Simulation summary

Task: estimate the r2SCAN result for CuO<sub>7</sub>V<sub>2</sub>Zn (C2).
Answer: DOS effective mass m<sub>d</sub>* of the conduction band 3.1 m0, effective density of states in the conduction band at 300 K 1.4e+20 cm⁻³, E(next same-spin CB) − E(lowest CB) 0.09 eV, separation between the spin-up and spin-down conduction band minima 1.05 eV, hole mass 18 m0 and m<sub>dh</sub>* 8.4 m0

Task: estimate the r2SCAN result for Ba2InPaO6 (Fm-3m).
Answer: DOS effective mass m<sub>d</sub>* of the conduction band 43 m0, effective density of states in the conduction band at 300 K 7e+21 cm⁻³, splitting between the lowest and second-lowest conduction bands 0.71 eV, hole mass 1.2 m0, m<sub>dh</sub>* 11 m0 and effective density of states in the valence band at 300 K 9.6e+20 cm⁻³

Task: estimate the r2SCAN result for AgCaF<sub>6</sub> (P-1).
Answer: DOS effective mass m<sub>d</sub>* of the conduction band 13 m0, effective density of states in the conduction band at 300 K 1.2e+21 cm⁻³, E(next same-spin CB) − E(lowest CB) 0.00 eV, hole mass 1.7 m0, m<sub>dh</sub>* 6.8 m0 and effective density of states in the valence band at 300 K 4.5e+20 cm⁻³

Q: What does r2SCAN give for Mg<sub>2</sub>O<sub>12</sub>Zr<sub>5</sub> (P-1)?
A: The DOS effective mass m<sub>d</sub>* of the conduction band is 5.5 m0, the effective density of states in the conduction band at 300 K is 3.2e+20 cm⁻³, the splitting between the lowest and second-lowest conduction bands is 0.03 eV, the hole mass is 4.9 m0, the m<sub>dh</sub>* is 8.3 m0 and the effective density of states in the valence band at 300 K is 6e+20 cm⁻³.

Q: What does r2SCAN give for Ba<sub>2</sub>O<sub>6</sub>PaRb<sub>3</sub> (C2/m)?
A: The DOS effective mass m<sub>d</sub>* of the conduction band is 4.7 m0, the effective density of states in the conduction band at 300 K is 2.6e+20 cm⁻³, the splitting between the lowest and second-lowest conduction bands is 0.15 eV, the hole mass is 2.2 m0, the m<sub>dh</sub>* is 5.3 m0 and the effective density of states in the valence band at 300 K is 3e+20 cm⁻³.

Task: estimate the r2SCAN result for Mg<sub>3</sub>O<sub>14</sub>P<sub>2</sub>Pb<sub>3</sub>Te (P321).
Answer: DOS effective mass m<sub>d</sub>* of the conduction band 0.53 m0, effective density of states in the conduction band at 300 K 9.8e+18 cm⁻³, splitting between the lowest and second-lowest conduction bands 1.23 eV, hole mass 2.9 m0, m<sub>dh</sub>* 3.8 m0 and effective density of states in the valence band at 300 K 1.9e+20 cm⁻³

Task: estimate the r2SCAN result for Lu3Y13O24 (P1).
Answer: DOS effective mass m<sub>d</sub>* of the conduction band 0.54 m0, effective density of states in the conduction band at 300 K 9.8e+18 cm⁻³, splitting between the lowest and second-lowest conduction bands 0.60 eV, hole mass 7.8 m0, m<sub>dh</sub>* 10 m0 and effective density of states in the valence band at 300 K 8e+20 cm⁻³

Q: What does r2SCAN give for CaP (P-6m2)?
A: The DOS effective mass m<sub>d</sub>* of the conduction band is 0.63 m0, the effective density of states in the conduction band at 300 K is 1.3e+19 cm⁻³, the splitting between the lowest and second-lowest conduction bands is 2.17 eV, the hole mass is 0.59 m0, the m<sub>dh</sub>* is 0.92 m0 and the effective density of states in the valence band at 300 K is 2.2e+19 cm⁻³.